Simulation summary

1. HfF₄ surface with (100) orientation, reaction Hf(CF3COO)3* + F* + CF3COOH(g) → Hf(CF3COO)4* + HF(g) at a top Hf atom (originally bonded to 6 F), 1.52 nm² supercell: ωB97M-V//r²SCAN+rVV10 (remark: not checked against measurements; a state may be metastable) reaction energy of the ligand's uptake 0.81 eV
2. amorphous In-Ga oxide (In:Ga = 1:2), O atom (bonded to 1 In and 2 Ga at 1.79 to 2.12 Å), defect-free, quenched sample 7: r2SCAN meta-GGA (remark: such values missed their lab check; a learned potential made the glass) quadrupole coupling C_Q of ¹⁷O 4.98 MHz, field-gradient asymmetry η 0.21
3. Sn-substituted cubic SrTiO₃ (Pm-3m) ([Sn] = 2.1×10²¹ cm⁻³, 12.5% of Ti sites), periodic neutral impurities, r2SCAN lattice of the undoped host, spin-orbit coupling neglected: LAK on r²SCAN geometries (remark: not checked against measurements; forms that distort the whole host were lower) dopant scattering potential for electrons (rms matrix element times cell volume, between states 0.80 Å⁻¹ apart and 0.09 eV from the band edge) 140 eV Å³
4. surface reaction SiH₃Cl_ad → SiH₃_ad + Cl_ad on Si-terminated NbSi₂(10-12) in the presence of 16.3 coadsorbed F per nm², supercell area of 1.53 nm²: harmonic transition-state theory on RPBE//rev-vdW-DF2 (remark: the layer has a lower arrangement that the search missed; the barrier may be too high, as the path starts above the reactants' lowest state; the saddle has no imaginary mode on a rigid slab; the surface itself rearranges; the layer rearranges into a higher form than its reference, and a lower one may exist; may include a further rebuilding of the surface) log10 of the reaction probability per collision from the gas (300 °C, if the layer doesn't block it) -46.6
5. amorphous gallium zinc oxide with an atomic Ga:Zn ratio of 1:1, Zn atom (bonded to 5 O; to 4 O without the defect; 3.60 Å from the defect) at interstitial H (charge -1; as H on metal; nearest metals Ga at 1.6 Å, Zn at 1.7 Å, Zn at 2.7 Å, Ga at 2.7 Å and Ga at 3.2 Å): HSE06 on r²SCAN geometries (remark: such values missed their lab check; a learned potential made the glass; usually not the lowest form at this charge; includes a lasting rearrangement of the glass) quadrupole coupling C_Q of ⁶⁷Zn 16.8 MHz
6. amorphous In-Ga-Zn-O (In:Ga:Zn = 2:3:1), O atom (neighbours Ga at 1.90 Å (which has 5 O), In at 2.16 Å (5 O), In at 2.17 Å (6 O); 3.92 Å from the defect) at an O vacancy (charge 0; the missing O was bonded to 1 In and 2 Ga; nearest metals Ga at 1.4 Å, Ga at 1.7 Å, In at 2.3 Å, Ga at 3.5 Å and Zn at 3.6 Å), 1 eV broadening applied, energy calibrant: measured ZnO peak: LAK with a full core hole on r²SCAN geometries (remark: not checked against measurements; a learned potential made the glass) peak cross-section of the O K-edge absorption (1st of 3 peaks) 1.13 Mb, peak cross-section of the O K-edge absorption (2nd of 3 peaks) 0.73 Mb, peak cross-section of the O K-edge absorption (3rd of 3 peaks) 0.50 Mb
7. corundum (Al₂O₃), Ca_Al–Mg_Al center, defect charge -1, electron spin 1/2, point symmetry ~C1: DD-PBE0 on HSE06 geometries net spin on all the Al atoms -0.01 electrons, net spin on all the Ca atoms 0.02 electrons, net spin on all the Mg atoms -0.01 electrons, net spin on all the O atoms 1.00 electrons
8. zircon-type ZrSiO₄, Va_O–Va_O center, charge -3, spin 1/2, about C1 symmetry, nucleus: O with 1 Si at 1.62 Å and 2 Zr at 2.11 to 2.28 Å, 2.28 Å from the atom with the most spin: HSE06 hybrid DFT principal ¹⁷O hyperfine value (smallest in size) -0.99 MHz, principal ¹⁷O hyperfine value (middle in size) -1.41 MHz, principal ¹⁷O hyperfine value (largest in size) -12.6 MHz, core-polarization part of the isotropic ¹⁷O hyperfine coupling 2.43 MHz
9. 3-atom Sn nucleus on H-terminated Si(111) (1 H per top Si), putative global minimum, unreacted with the surface: r²SCAN+rVV10 (remark: this method missed its lab check; the intact adatom is only metastable; rests on an intact structure that is metastable against reacting with the surface) binding energy per atom against isolated adatoms (positive if bound) 1.27 eV, energy to detach one atom as an isolated adatom 2.24 eV
10. rhombohedral AlF₃, point defect Ba_Al: r2SCAN meta-GGA (remark: this charge state isn't settled) distance from the Ba atom to its nearest neighbour, F (charge 0) 2.36 Å, displacement of the Ba atom from the lattice site (charge 0) 0.77 Å, distance from the Ba atom to its nearest neighbour, F (charge -1) 2.36 Å, displacement of the Ba atom from the lattice site (charge -1) 0.49 Å
11. N₂O adsorbed on Ru(0001) precovered with 3.1 Me-amd per nm², 1.59 nm² cell, Me-amd: N,N'-dimethylacetamidinate: rev-vdW-DF2 shortest bond from adsorbate N to surface Ru 2.00 Å, shortest bond from adsorbate O to surface Ru 2.10 Å, N-N bond length within the adsorbate 1.34 Å, N-O bond length within the adsorbate 1.41 Å
12. amorphous indium gallium oxide with an atomic In:Ga ratio of 1:5, Ga atom (bonded to 4 O; to 5 O without the defect; 3.94 Å from the defect) at an O vacancy holding one H (charge +1; as H on metal; the missing O was bonded to 1 In and 2 Ga; nearest metals Ga at 1.7 Å, In at 2.2 Å, Ga at 2.8 Å, Ga at 3.0 Å and Ga at 3.3 Å): HSE06 on r²SCAN geometries (remark: such values missed their lab check; a learned potential made the glass; includes a lasting rearrangement of the glass) quadrupole coupling C_Q of ⁷¹Ga 20.5 MHz
13. gaseous NbCl4(SMe), name: tetrachloro(methanethiolato)niobium: binary-encounter-Bethe (BEB) theory on G0W0 levels//ωB97X-D3(BJ) (remark: not checked against measurements) peak total electron-impact ionization cross section 25.4 Å², electron energy at the peak of the ionization cross section 68 eV
14. wurtzite Al0.67Sc0.33N with Mg on 2.08% of the cation sites and Si on 2.08% of the cation sites, stress-free, one quasi-random Al30Sc16SiMgN48 cell: HSE06 hybrid DFT longitudinal sound speed along c at open circuit 8.83 km/s
15. reaction Mo(CH2CHCH2)Cp(CO)2* → Mo(cyclo[CCHCHCHCH])(CH2CHCH2)(CO)2* + H* on Mo(321) precovered with 10.8 H per nm², supercell area of 1.67 nm²: RPBE//rev-vdW-DF2 (remark: an adsorbate's ring lies on the surface, and has nearly left its metal; the barrier may be too high, as the path starts above the reactants' lowest state; the barrier may be too low, as DFT didn't follow the whole path; the reactant is unbound in this method, so this means little) activation barrier from the adsorbed reactant 0.34 eV
16. clean Ge(100)-p(2×2) with buckled dimers, N atom (bonded to 2 C and Hf, and to Ge of the surface; one of 2 alike) of intact adsorbed HfCp(NMe2)3, surface coverage 0.78 nm⁻²: r²SCAN ΔSCF on r²SCAN+rVV10 geometries (remark: not checked against measurements; partly dissociated, with a bond stretched by over 18%) core-level N 1s binding-energy shift (relative to N bonded to 2 C and Hf in gaseous HfCp(NMe2)3, a mean over 3 such atoms) 0.95 eV, initial-state part of the N 1s shift (relative to N bonded to 2 C and Hf in gaseous HfCp(NMe2)3, a mean over 3 such atoms) 2.91 eV, final-state (screening) part of the N 1s shift (relative to N bonded to 2 C and Hf in gaseous HfCp(NMe2)3, a mean over 3 such atoms) -1.96 eV